Task: estimate the r2SCAN result for a neutral Mn vacancy in MnIr3 [P63/mmc].
Answer: change in total cell magnetization due to one vacancy 3.14 μB

Q: What does r2SCAN+U give for a neutral vacancy on the O sublattice (VO) in CrGaNiO4 [#91]?
A: The change in total cell magnetization due to one vacancy is 0.00 μB.

Q: What does r2SCAN give for a neutral Cu vacancy in CuSi [Immm]?
A: The change in total cell magnetization due to one vacancy is 0.00 μB.

Q: What does r2SCAN give for a neutral Pt vacancy in BaMg2Pt [Cmcm]?
A: The change in total cell magnetization due to one vacancy is 0.00 μB.

Q: What does r2SCAN+rVV10 give for a neutral vacancy on the S sublattice (VS) in In2MgCu2S5 [#20]?
A: The change in total cell magnetization due to one vacancy is 0.00 μB.

Task: estimate the r2SCAN result for a neutral vacancy on the O sublattice (VO) in Sn9TiO20 [#12].
Answer: change in total cell magnetization due to one vacancy 0.00 μB

Q: What does r2SCAN give for a neutral vacancy on the Ca sublattice (VCa) in Ca5Sb2Te2 [#12]?
A: The change in total cell magnetization due to one vacancy is 1.99 μB.

Task: estimate the r2SCAN result for a neutral vacancy on the Ni sublattice (VNi) in Ni8Co2Mn [#12].
Answer: change in total cell magnetization due to one vacancy -0.51 μB